First-principles data

A pair made of Mg replacing Al and Si replacing Al (Mg$_{\mathrm{Al}}$–Si$_{\mathrm{Al}}$) in α-Al$_{2}$O$_{3}$ (charge +1, spin 1/2, about C1 symmetry, nucleus: Al with 6 O at 1.85 to 1.95 Å, 1.94 Å from the atom with the most spin) was studied in r²SCAN on HSE06 geometries, where its quadrupole coupling constant C$_{Q}$(²⁷Al) equals 3.49 MHz and its site spin magnetisation (Voronoi-cell integration) equals -0.005 electrons.